Calculations on ZnC2O4 in P21/c with r²SCAN with HSE06 band edges (remark: only lower bounds) yield a p type limit above valence band of 1.65 eV and a n type limit below conduction band of 1.33 eV.

With r²SCAN with HSE06 band edges, we obtain for CdZn3Se4 in No. 215 a p type limit above valence band of -0.33 eV and a n type limit below conduction band of -0.37 eV.

With r²SCAN with HSE06 band edges, we obtain for tetragonal barium peroxide (remark: only lower bounds) a p type limit above valence band of 0.42 eV.

With r²SCAN with HSE06 band edges, we obtain for NaTa3O8 in No. 72 a p type limit above valence band of 1.69 eV and a n type limit below conduction band of 0.14 eV.

Calculations on Y3BiO7 in P-1 with r²SCAN with HSE06 band edges yield a p type limit above valence band of 1.35 eV and a n type limit below conduction band of 0.85 eV.

Calculations on zinc gallium selenide (ZnGa2Se4) in No. 111 with r²SCAN with HSE06 band edges yield a p type limit above valence band of 0.75 eV and a n type limit below conduction band of 0.22 eV.

With r²SCAN with HSE06 band edges, we obtain for cubic yttrium oxide in No. 206 (remark: only lower bounds) a p type limit above valence band of 0.64 eV and a n type limit below conduction band of 0.02 eV.

With r²SCAN with HSE06 band edges, we obtain for defect chalcopyrite zinc thiogallate in No. 82 a p type limit above valence band of 1.15 eV and a n type limit below conduction band of 0.76 eV.

Calculations on La3YO6 in No. 206 with r²SCAN with HSE06 band edges yield a p type limit above valence band of 0.64 eV and a n type limit below conduction band of -0.21 eV.

Calculations on Ba(NO3)Cl in No. 62 with r²SCAN with HSE06 band edges (remark: only lower bounds) yield a p type limit above valence band of 2.37 eV.

With r²SCAN with HSE06 band edges, we obtain for Li2B6O9F2 in No. 9 (remark: only lower bounds) a p type limit above valence band of 2.77 eV and a n type limit below conduction band of 2.22 eV.

Calculations on K2ThSeS2 in C2/m with r²SCAN+rVV10 with HSE06 band edges yield a p type limit above valence band of 0.86 eV and a n type limit below conduction band of -0.01 eV.

Calculations on rock-salt calcium sulfide with r²SCAN with HSE06 band edges yield a p type limit above valence band of -0.51 eV and a n type limit below conduction band of -1.36 eV.

Calculations on Cu2InAlSe4 in No. 82 with r²SCAN with HSE06 band edges yield a p type limit above valence band of -0.14 eV and a n type limit below conduction band of 0.40 eV.

Calculations on alpha-AgSbS2 in C2/c with r²SCAN with HSE06 band edges yield a p type limit above valence band of 0.12 eV and a n type limit below conduction band of 0.60 eV.

Calculations on cubic spinel zinc indate with r²SCAN with HSE06 band edges yield a p type limit above valence band of 2.05 eV and a n type limit below conduction band of -0.92 eV.

Calculations on AgPtO2 in No. 10 with r²SCAN with HSE06 band edges yield a p type limit above valence band of -0.12 eV and a n type limit below conduction band of 0.40 eV.

With r²SCAN with HSE06 band edges, we obtain for BaAg2O2 in I41/amd a p type limit above valence band of 0.21 eV and a n type limit below conduction band of 1.45 eV.

With r²SCAN with HSE06 band edges, we obtain for LiCuO in No. 139 (remark: only lower bounds) a p type limit above valence band of 0.08 eV and a n type limit below conduction band of 0.42 eV.

Calculations on SrGa2Si2O8 in No. 14 with r²SCAN with HSE06 band edges (remark: only lower bounds) yield a p type limit above valence band of 2.27 eV.

With r²SCAN with HSE06 band edges, we obtain for zircon-type scandium phosphate in No. 141 (remark: only lower bounds) a p type limit above valence band of 0.87 eV and a n type limit below conduction band of 1.10 eV.

Calculations on double perovskite calcium magnesium tungstate with r²SCAN with HSE06 band edges (remark: only lower bounds) yield a p type limit above valence band of 1.89 eV and a n type limit below conduction band of 0.00 eV.

Calculations on HfGeO4 in I41/a with r²SCAN with HSE06 band edges yield a p type limit above valence band of 1.14 eV and a n type limit below conduction band of 1.31 eV.

Calculations on CuAsO4 in C2/m with r²SCAN+rVV10 with HSE06 band edges (remark: only lower bounds) yield a p type limit above valence band of 1.07 eV and a n type limit below conduction band of -0.51 eV.

With r²SCAN with HSE06 band edges, we obtain for BaAl4S7 in Pmn21 (remark: only lower bounds) a p type limit above valence band of 0.25 eV and a n type limit below conduction band of 1.01 eV.

With r²SCAN+rVV10 with HSE06 band edges, we obtain for Sr6SeS5 in No. 12 a p type limit above valence band of -0.33 eV and a n type limit below conduction band of -1.43 eV.

With r²SCAN+rVV10 with HSE06 band edges, we obtain for Mg2HgZnSe4 in No. 121 a p type limit above valence band of 0.16 eV and a n type limit below conduction band of -0.08 eV.

Calculations on Sr3CaO4 in No. 65 with r²SCAN with HSE06 band edges (remark: only lower bounds) yield a p type limit above valence band of 0.19 eV and a n type limit below conduction band of 0.02 eV.

Calculations on AgBi2InS5 in No. 36 with r²SCAN with HSE06 band edges yield a p type limit above valence band of 0.49 eV and a n type limit below conduction band of 0.60 eV.

Calculations on PtSi3As2 in No. 1 with r²SCAN with HSE06 band edges yield a p type limit above valence band of -0.27 eV and a n type limit below conduction band of -0.11 eV.

With r²SCAN with HSE06 band edges, we obtain for CdAl4As4Se in R3m a p type limit above valence band of 0.49 eV and a n type limit below conduction band of 0.46 eV.

Calculations on WSb2O6 in No. 2 with r²SCAN with HSE06 band edges yield a p type limit above valence band of 0.98 eV and a n type limit below conduction band of -0.30 eV.